Calculated properties

crystal; space group; method; computed band-gap energy [eV]
HfSnS3; P21/m; r2SCAN+rVV10; 1.13